{"formula": "titanium dibromide", "sg": "P3̄m1", "xc": "PBE+D3(BJ)", "N(E) within ~0.2 eV of EF [states/eV per atom]": 0.786, "mean carrier speed at the Fermi energy [10⁵ m/s]": 2.639, "spin polarization P close to the Fermi level [%]": 16.34, "maximum atom-resolved spin moment [Bohr magnetons]": 0.149}
{"formula": "ordered TaSi₀.₅Ge₀.₅", "sg": "Pmmm", "xc": "DFT-r2SCAN", "N(E) within ~0.2 eV of EF [states/eV per atom]": 0.408}
{"formula": "V₂O₄Se", "sg": "C2/m", "case": "at 6 GPa", "xc": "WC", "N(E) within ~0.2 eV of EF [states/eV per atom]": 0.684}
{"formula": "ordered Ge₀.₅SiSn₀.₅C", "sg": "Imm2", "case": "at 9 GPa", "xc": "LAK", "N(E) within ~0.2 eV of EF [states/eV per atom]": 0.221}
{"formula": "CaZn₅", "sg": "P6/mmm", "xc": "DFT-PBE", "remark": "doubtful: the k-mesh, or the interpolation on it, may be too coarse", "N(E) within ~0.2 eV of EF [states/eV per atom]": 0.369}
{"formula": "CuIn₂SnO₆", "sg": "P6̄m2", "xc": "DFT-PBEsol", "N(E) within ~0.2 eV of EF [states/eV per atom]": 0.199, "spin polarization P close to the Fermi level [%]": 50.18, "maximum atom-resolved spin moment [Bohr magnetons]": 0.536}
{"formula": "HfSnSe₄", "sg": "P4/mmm", "case": "at 1 GPa", "xc": "r²SCAN+rVV10", "N(E) within ~0.2 eV of EF [states/eV per atom]": 0.545}
{"formula": "ilmenite-type silver bismuthate", "case": "under uniaxial strain of +2.4% in the [0001] direction", "xc": "DFT-PBEsol", "N(E) within ~0.2 eV of EF [states/eV per atom]": 0.755, "ΔE vs. the undeformed cell [meV/atom]": 1.229, "stress along the uniaxial loading direction (positive for tension) [GPa]": 1.172}
{"formula": "MgB2", "sg": "P6/mmm", "case": "on the lattice of HoB2", "xc": "DFT-r2SCAN", "N(E) within ~0.2 eV of EF [states/eV per atom]": 0.246, "mean carrier speed at the Fermi energy [10⁵ m/s]": 8.163, "Voigt–Reuss–Hill shear modulus [GPa]": 65.94, "polycrystalline Young's modulus (Hill) [GPa]": 146.2, "elastic stiffness c11 [GPa]": 242.1, "elastic stiffness c12 [GPa]": 17.94}
{"formula": "Ba2MgIrO6", "sg": "Fm-3m", "case": "at 20 GPa", "xc": "SCAN", "remark": "not the ground state", "N(E) within ~0.2 eV of EF [states/eV per atom]": 0.757, "maximum atom-resolved spin moment [Bohr magnetons]": 0.000}
{"formula": "LaFeSi", "sg": "P4/nmm", "case": "under uniaxial strain of -1% in the [110] direction", "xc": "DFT-PBEsol", "N(E) within ~0.2 eV of EF [states/eV per atom]": 0.900, "ΔE vs. the undeformed cell [meV/atom]": 1.224, "stress along the uniaxial loading direction (positive for tension) [GPa]": -2.001}
{"formula": "HfTiN", "sg": "Cmmm", "case": "under uniaxial strain of -1% in the [100] direction", "xc": "SCAN", "N(E) within ~0.2 eV of EF [states/eV per atom]": 0.435}
{"formula": "fluorite-type cobalt disilicide", "case": "biaxial ε∥ = +1.2%, (001) plane", "xc": "WC", "N(E) within ~0.2 eV of EF [states/eV per atom]": 0.355, "mean carrier speed at the Fermi energy [10⁵ m/s]": 7.246}
{"formula": "Pd₃Si₂", "sg": "P6̄m2", "xc": "WC", "N(E) within ~0.2 eV of EF [states/eV per atom]": 0.467}
{"formula": "Mn3RhN", "sg": "Pm-3m", "case": "at 12 GPa", "xc": "PBE+rVV10L", "N(E) within ~0.2 eV of EF [states/eV per atom]": 1.288}
{"formula": "CuNi", "sg": "R3̄m", "case": "lattice fixed to that of PdNi", "xc": "revTPSS", "remark": "doubtful", "N(E) within ~0.2 eV of EF [states/eV per atom]": 0.987, "spin polarization P close to the Fermi level [%]": -39.38}
{"formula": "YPtGa3", "sg": "I-4m2", "xc": "PW91", "N(E) within ~0.2 eV of EF [states/eV per atom]": 0.423}
{"formula": "PdNiIn3", "sg": "P3m1", "xc": "DFT-PBEsol", "N(E) within ~0.2 eV of EF [states/eV per atom]": 0.307}
{"formula": "ordered Zr₀.₅Ti₀.₅Se₂", "sg": "P4̄m2", "case": "at 1.5 GPa", "xc": "optB86b-vdW", "remark": "doubtful", "N(E) within ~0.2 eV of EF [states/eV per atom]": 0.122}
{"formula": "Cu3Au-type PdCu₃", "xc": "WC", "N(E) within ~0.2 eV of EF [states/eV per atom]": 0.379, "mean carrier speed at the Fermi energy [10⁵ m/s]": 6.916}
{"formula": "SnMoSe₃Te", "sg": "P3m1", "xc": "r²SCAN+rVV10", "N(E) within ~0.2 eV of EF [states/eV per atom]": 0.280}
{"formula": "TiVCSn", "sg": "P3m1", "case": "on the lattice of GeVCSn", "xc": "DFT (LDA)", "N(E) within ~0.2 eV of EF [states/eV per atom]": 1.202, "mean carrier speed at the Fermi energy [10⁵ m/s]": 1.286, "spin polarization P close to the Fermi level [%]": -6.12, "maximum atom-resolved spin moment [Bohr magnetons]": 1.270}
{"formula": "hcp titanium", "case": "[0001], [11̄00] shear strain component = +1.8%", "xc": "DFT-PBE", "N(E) within ~0.2 eV of EF [states/eV per atom]": 1.058, "mean carrier speed at the Fermi energy [10⁵ m/s]": 2.729}
{"formula": "FeB-type YPt", "sg": "Pnma", "case": "+2.4% uniaxial strain along [001], other dimensions held", "xc": "DFT-PBEsol", "N(E) within ~0.2 eV of EF [states/eV per atom]": 0.603, "ΔE vs. the undeformed cell [meV/atom]": 6.125, "stress along the uniaxial loading direction (positive for tension) [GPa]": 3.829}